First-principles data

At the a collision-limit estimate on ωB97M(2)//PBE0-D3(BJ) with Lindemann falloff level, the gas-phase reaction WOBr → WO + Br (remark: not checked against measurements; spin-orbit coupling is treated only roughly; a ground state's spin is unsure) shows a log10 of an upper bound on the rate constant in s⁻¹ (300 °C, in 100 Pa of N2) of -24.7.
At the DFT-r2SCAN level, a Zn atom (bonded to 4 O; 3.54 Å from the defect) at an O vacancy (charge 0; the missing O was bonded to 1 In and 3 Zn; nearest metals Zn at 1.6 Å, In at 1.6 Å, Zn at 2.3 Å, Zn at 3.0 Å and Zn at 3.1 Å) in low-density amorphous structure of InGaZnO₄ at 4.75 grams per cubic centimetre (remark: not checked against measurements; a learned potential made the glass; includes a lasting rearrangement of the glass; with the core hole its sign may differ) shows an initial-state Zn 1s binding-energy shift (relative to its element's mean in the defect-free film) of -0.26 eV and an initial-state Zn 1s binding-energy shift (relative to the same atom without the defect) of -0.07 eV.
According to HSE06 on r²SCAN+rVV10 geometries, tetragonal (P42/nmc) ZrO2 with Y on 6.25% of the cation sites and Ta on 6.25% of the cation sites (clamped to the polar phase's (001) plane at 0% biaxial strain, in its own lowest orientation, one quasi-random Zr28Y2Ta2O64 cell) (remark: not checked against measurements) has a calculated band gap (counting any defect levels) of 5.56 eV.
At the HSE06 on r²SCAN geometries level, an O atom (bonded to 1 In and 3 Ga; to 1 In and 2 Ga without the defect; 3.07 Å from the defect) at an O vacancy holding two H (charge +2; as one H on metal and a hydroxyl; the missing O was bonded to 3 Ga; nearest metals Ga at 2.0 Å, Ga at 2.2 Å, Ga at 2.6 Å, Ga at 3.2 Å and Ga at 3.4 Å) in amorphous indium gallium oxide with an atomic In:Ga ratio of 1:5 (remark: such values missed their lab check; a learned potential made the glass) shows a quadrupole coupling C_Q of ¹⁷O of 3.39 MHz.